Computed values

Q: What does transition-state theory on r2SCAN+rVV10 give for TaCl5 adsorbed on amorphous Si3N4 with 4.3 NH2 and 4.3 NH per nm² (1.16 nm² cell) (remark: not checked against measurements; includes a surface proton's move; one patch of a glass that a learned potential made; the slab has a lower form)?
A: The Arrhenius desorption activation energy of the intact molecule at 250 °C is 1.91 eV, the log10 of the prefactor of molecular desorption in s⁻¹ at 250 °C is 18.4, the common logarithm of k_des in s⁻¹ for the molecularly adsorbed species leaving intact at 150 °C is -4.3, the common logarithm of k_des in s⁻¹ for the molecularly adsorbed species leaving intact at 250 °C is 0.0, the common logarithm of k_des in s⁻¹ for the molecularly adsorbed species leaving intact at 350 °C is 3.0 and the common logarithm of k_des in s⁻¹ for the molecularly adsorbed species leaving intact at 450 °C is 5.1.